{"formula": "CHC(O)CHCO on the (0001) surface of cobalt", "xc": "r2SCAN+rVV10//rev-vdW-DF2", "remark": "the same calculation in rev-vdW-DF2 missed its lab check", "formation energy relative to CH4(g), H2O(g) and H2(g) [eV]": 6.47}
{"formula": "interstitial H near the interface of SiO2 on Si(001)", "case": "7.1 Å into the Si from interface 1, bonded to 2 Si at charge +1, bonded to 1 Si at charge -1, Fermi level at the VBM of Si, against H2 molecules", "xc": "HSE06", "remark": "one site in one model; not checked against measurements", "defect formation energy in charge state +1 [eV]": 0.86, "defect formation energy in charge state 0 [eV]": 1.78}